Q: What does DFT (LDA) give for neutral H in an interstitial position (H_{i}) in LaCu5 (F-43m) (24 atoms per supercell)?
A: The density of states within about 0.4 eV of the Fermi level is 0.424 states/eV per atom.

Task: estimate the hybrid DFT (HSE06) result for a neutral Sn vacancy in Zr5AgSn3 (P63/mcm) (36-atom cell).
Answer: density of states within about 0.4 eV of the Fermi level 0.536 states/eV per atom